First-principles data

According to HSE06-D3(BJ)//r2SCAN+rVV10, (cyclopentadienyl)tris(dimethylamido)hafnium adsorbed on a full inhibitor layer of trimethoxy(phenyl)silane (bound by SiPh(OMe)3 + H* → SiC8H11O2* + CH4O; 2.1 per nm²) on a-SiO2 slab with 4.1 surface OH per nm² (slab cell with a surface area of 1.45 nm²) (remark: not checked against measurements; one patch of a glass that a learned potential made; the slab has a lower form) has a molecular E_ads, negative for exothermic adsorption of -0.81 eV.